Relaxed structures from a DFT study of interstitial H next to interstitial H in Al2O3 (C2/m)

They can include metastable forms, forms that only their symmetry keeps from distorting, and reference structures, such as a clean host or a free molecule. Many lattices were held, and may come from another functional. Learned potentials proposed many of the starting structures, and made any amorphous part.

A supercell with the defect (76 Al, 2 H and 114 O atoms, charge +1, net moment 1 μB), relaxed in HSE06:
192
Lattice="1.3533 11.64 -5.4554 -10.4556 5.82 -5.4297 3.1978 7.275 10.8979" pbc="T T T"
Al -8.431 14.554 -9.275
Al -8.447 17.458 -9.261
O -8.09 11.638 -7.565
O -8.036 14.551 -7.564
O -8.035 17.465 -7.564
Al -5.236 13.054 -7.061
Al -5.22 15.987 -7.055
O -4.295 14.524 -6.773
O -4.2 11.665 -6.741
Al -8.368 13.148 -6.396
Al -2.451 14.546 -6.448
Al -8.347 16.018 -6.428
Al -8.393 10.24 -6.322
O -6.536 10.146 -5.82
O -0.581 11.651 -5.82
O -6.528 13.11 -5.778
O -6.516 16.004 -5.809
O -6.51 18.914 -5.814
O -8.515 8.725 -5.117
O -2.572 10.188 -5.075
O -8.51 11.646 -5.053
O -2.575 13.103 -5.075
O -8.513 14.556 -5.063
O -2.596 16.002 -5.088
Al -0.756 13.1 -4.451
Al -6.665 17.463 -4.453
Al -6.656 5.805 -4.431
Al -6.644 8.731 -4.449
Al -0.753 10.185 -4.449
Al -6.66 11.659 -4.413
Al -6.663 14.556 -4.44
Al -6.66 20.368 -4.448
O -4.814 8.731 -4.127
O 1.087 10.183 -4.132
O -4.823 11.635 -4.127
O 1.093 13.096 -4.149
O -4.823 14.546 -4.118
O -4.825 17.455 -4.124
Al -3.878 7.276 -3.832
Al -3.872 10.185 -3.838
Al -3.881 13.093 -3.844
Al -3.887 16.002 -3.843
O -6.974 4.361 -3.31
O -6.974 7.279 -3.327
O -1.068 8.729 -3.318
O -6.98 10.182 -3.317
O -1.055 11.644 -3.319
O -6.98 13.102 -3.294
O -1.055 14.555 -3.32
O -6.982 16.008 -3.319
O -6.973 18.913 -3.313
O -6.969 21.819 -3.309
O -3.49 4.362 -2.129
O -3.484 7.271 -2.126
O -3.483 10.184 -2.13
O -3.486 13.09 -2.132
O -3.477 16 -2.137
O -3.489 18.908 -2.131
Al -0.674 5.818 -1.619
Al -6.574 7.269 -1.61
Al -0.672 8.732 -1.612
Al -6.573 10.182 -1.604
Al -0.668 11.641 -1.608
Al -6.574 13.098 -1.588
Al -0.661 14.551 -1.613
Al -6.59 16.005 -1.619
Al -0.664 17.46 -1.619
Al -6.573 18.912 -1.607
Al -6.569 21.822 -1.601
O 0.285 4.35 -1.355
O -5.642 5.811 -1.324
O 0.265 7.271 -1.323
O -5.638 8.726 -1.325
O 0.268 10.185 -1.324
O -5.638 11.64 -1.317
O 0.27 13.096 -1.322
O -5.641 14.56 -1.308
O 0.271 16.006 -1.326
O -5.641 17.451 -1.309
O -5.633 20.364 -1.311
Al -3.799 5.816 -0.993
Al -3.796 8.728 -0.995
Al -3.795 11.635 -0.995
Al 2.112 13.1 -1
Al -3.792 14.542 -1.012
Al -3.789 17.455 -1.014
Al -3.791 20.365 -1
O -1.955 2.916 -0.364
O -1.956 5.813 -0.37
O -1.963 8.73 -0.366
O -7.863 10.184 -0.355
O -1.964 11.646 -0.363
O -1.958 14.553 -0.359
O -1.959 17.454 -0.369
O -7.872 13.095 -0.35
O -3.952 16.002 0.349
O -3.948 7.269 0.368
O -3.95 10.186 0.367
O 1.952 11.645 0.36
O -3.951 13.106 0.376
O 1.961 14.548 0.356
O -3.949 18.901 0.382
O -3.947 21.823 0.367
Al -2.116 4.366 0.993
Al -2.119 7.279 0.993
Al -2.12 10.189 0.996
Al -8.019 11.633 1.011
Al -2.121 13.096 1.002
Al -2.082 15.993 0.969
Al -2.11 18.909 0.985
O -0.261 4.369 1.303
O -0.277 7.285 1.321
O -6.174 8.724 1.328
O -0.28 10.196 1.324
O -6.176 11.633 1.334
O -0.281 13.106 1.331
O -6.204 14.521 1.328
O -0.258 16.002 1.32
O -6.209 17.477 1.321
O -0.277 18.903 1.332
O -6.179 20.38 1.335
Al -5.335 15.999 1.438
Al 0.661 2.912 1.609
Al 0.644 5.832 1.63
Al -5.241 7.269 1.614
Al 0.652 8.742 1.617
Al -5.24 10.177 1.614
Al 0.66 11.648 1.609
Al -5.24 13.081 1.624
Al 0.678 14.55 1.609
Al 0.678 17.457 1.615
Al -5.266 18.924 1.589
O -2.415 5.82 2.129
O -2.428 8.732 2.129
O -2.435 11.649 2.135
O -2.424 17.404 2.135
O -2.4 20.382 2.105
O -2.442 14.578 2.16
H -3.825 16.04 3.064
O -4.785 16.016 3.21
O 1.068 2.913 3.31
O 1.063 5.822 3.323
O 1.061 8.732 3.32
O -4.836 10.177 3.321
O 1.069 11.641 3.315
O -4.851 13.093 3.337
O 1.061 14.556 3.319
O 1.096 17.462 3.317
O 1.099 20.381 3.31
H -3.349 18.916 3.422
Al -2.023 8.73 3.834
Al -2.023 11.641 3.839
Al -1.961 14.557 3.858
Al -1.985 17.533 3.853
O -1.088 7.276 4.13
O -1.091 10.186 4.124
O -6.984 11.639 4.143
O -1.074 13.088 4.133
O -6.962 14.568 4.111
O -1.076 16.041 4.138
Al 0.748 10.186 4.448
Al 0.766 13.097 4.448
Al 0.759 4.365 4.456
Al 0.752 7.275 4.456
Al -5.146 11.612 4.459
Al -5.168 14.464 4.538
Al 0.77 16.018 4.455
Al 0.807 18.926 4.452
O -3.317 8.722 5.077
O 2.588 10.183 5.076
O -3.316 11.646 5.087
O 2.59 13.096 5.073
O -3.322 14.572 5.051
O 2.6 16.003 5.08
O 0.606 5.818 5.817
O 0.591 8.727 5.817
O 0.597 11.641 5.813
O -5.302 13.092 5.843
O 0.605 14.552 5.814
Al 2.403 8.716 6.435
Al -3.46 10.187 6.442
Al 2.402 11.647 6.43
Al 2.432 14.558 6.438
O -1.624 10.187 6.767
O -1.625 13.1 6.769
Al -0.7 8.728 7.069
Al -0.694 11.64 7.063
O 2.126 7.27 7.578
O 2.13 10.185 7.568
O 2.125 13.097 7.574
Al 2.544 7.276 9.278
Al 2.506 10.182 9.277
